Hf3ZrSe8 [P2/m], neutral Hf vacancy (site 3 of 3), 24-atom cell, from the pure elements; PBE+D3(BJ); E_form 7.03 eV
Al3V3C4O4 [Pm], neutral v(O) defect (next to 3 V), 28 atoms per supercell, pure elements as reference; DFT-PBE; E_form 4.58 eV
Cr2CoNiSb2 [R3m], neutral Co-on-Cr antisite (next to 1 Co and 3 Ni), 24-atom cell, from the pure elements; DFT-PBEsol; E_form 0.30 eV
Al3N2P [P3m1], neutral H(i) defect, 24 atoms per supercell, pure elements as reference; revPBE (remark: doubtful: it includes the strain energy of another functional's geometry); E_form 0.32 eV
In3Ga2As5 [Cm], neutral Li interstitial, 30-atom cell, from the pure elements; BLYP (remark: doubtful: it includes the strain energy of another functional's geometry); E_form 0.08 eV
ZnSb2O4 [P42/mbc], neutral Li interstitial, 28-atom cell, from the pure elements; SCAN (remark: doubtful: it includes the strain energy of another functional's geometry); E_form 0.67 eV
TiNb3C2N2 [P-6m2], neutral V(C) defect, 32 atoms per supercell, pure elements as reference; DFT-PBE; E_form 0.93 eV
Ge3Si3N8 [C2], neutral V(Ge) defect (site 2 of 2), 28 atoms per supercell, pure elements as reference; optB88-vdW (remark: doubtful: it includes the strain energy of another functional's geometry); E_form 7.26 eV
Y2Sc2InN5 [C2/m], neutral N vacancy (next to 1 In, 3 Sc and 2 Y), 30-atom cell, from the pure elements; DFT-PBE; E_form 2.71 eV
A15 Nb3Ge [Pm-3n], neutral Nb vacancy, 32-atom cell, Nb-rich; PET-OMAD-S (machine-learned potential); E_form 1.99 eV
HfSSe [P3m1], neutral V(S) defect, biaxially strained by +1.5% in the (0001) plane, supercell of 27 atoms, pure-element chemical potentials; rev-vdW-DF2 (remark: doubtful: it includes the strain energy of another functional's geometry); E_form 4.11 eV
MgHfB4 [Pmmm], neutral H interstitial, 24-atom cell, from the pure elements; DFT-PBEsol; E_form 0.92 eV
Sb2S3 [C2/m], neutral V(Sb) defect (5-fold site), Sb-rich case, periodic cell with 30 atoms; PBE+D3 (remark: doubtful: it includes the strain energy of another functional's geometry); E_form 1.59 eV
K2NaCl3 [P-3m1], neutral K(i) defect, -1.2% equibiaxial strain in (0001) ∥ cubic {111}, supercell size: 24 atoms, pure elemental reservoirs; DFT (LDA) (remark: doubtful: it includes the strain energy of another functional's geometry); E_form 1.03 eV
ZrTi2N3 [I4/mmm], neutral Zr vacancy, 30-atom cell, from the pure elements; r2SCAN+D3(BJ); E_form 3.37 eV
Zr2RuC [P63/mmc], neutral Ru(i) defect, 32 atoms per supercell, pure elements as reference; MACE-MPA-0 (machine-learned potential) (remark: doubtful: the cell's symmetry or starting geometry may have kept it from a lower structure); E_form 0.62 eV
TaS2, neutral Ta vacancy in a sheet, 36-atom cell, Ta-rich; rev-vdW-DF2 (remark: doubtful: it includes the strain energy of another functional's geometry); E_form 3.35 eV
TiNbAl6 [C2/m], neutral V(Al) defect (next to 8 Al, 1 Nb and 3 Ti), 24 atoms per supercell, pure elements as reference; SevenNet-0 (machine-learned potential); E_form 1.42 eV
Ru2RhNiAl4 [R-3m], neutral V(Ni) defect, 32 atoms per supercell, pure elements as reference; PET-OMat-S (machine-learned potential); E_form 2.21 eV
Hf2TiVO8 [P2/m], neutral V-on-Hf antisite, 24-atom cell, from the pure elements; DFT (r2SCAN) (remark: doubtful: it includes the strain energy of another functional's geometry); E_form 3.61 eV
ZrTiN2 [R-3m], neutral Zr(Ti) defect, 32 atoms per supercell, pure elements as reference; revTPSS (remark: doubtful: it includes the strain energy of another functional's geometry); E_form -0.12 eV
TaSi2C3 [P3m1], neutral V(Ta) defect (site 1 of 2), 48 atoms per supercell, pure elements as reference; DFT (r2SCAN); E_form 3.77 eV
orthorhombic PbHfO3 [Pbam], neutral V(Pb) defect (8-fold site), 40 atoms per supercell, pure elements as reference; vdW-DF-C09 (remark: doubtful: it includes the strain energy of another functional's geometry); E_form 4.82 eV
La2PtZnGe2 [P-6m2], neutral V(La) defect, 24 atoms per supercell, pure elements as reference; PET-OMAD-S (machine-learned potential); E_form 3.78 eV